According to ωB97M-V/C-PCM//B3LYP-D4, the reaction of Si(OH)<sub>3</sub>(OB(OH)<sub>2</sub>) with NH<sub>3</sub> in water to yield B(OH)<sub>2</sub>(NH<sub>2</sub>) and Si(OH)<sub>4</sub> (non-ionized species at 1 mol·L⁻¹ in pure water, solvent not modeled explicitly) (remark: checked against only a few measurements) has a ΔG at 25 °C of 23.4 kJ mol⁻¹.